Computed values

## Ga₃N₄Sc in Cm, #8, at 600 K
r2SCAN results
ω at 50% κ_ph accumulation: 106 cm⁻¹
ω at 90% κ_ph accumulation: 199 cm⁻¹

## CaY3Mn4O12 in Pm, at 300 K
r²SCAN+U results
ω at 50% κ_ph accumulation: 76 cm⁻¹
ω at 90% κ_ph accumulation: 262 cm⁻¹